| formula | theory | shortest C-Pt distance (adsorbate C, surface Pt) [Å] | longest intra-adsorbate C-H bond length [Å] | longest intra-adsorbate C-N bond length [Å] |
|---|---|---|---|---|
| CH$_{3}$N(CH)CH/Pt(111) | rev-vdW-DF2 | 1.92 | 1.10 | 1.47 |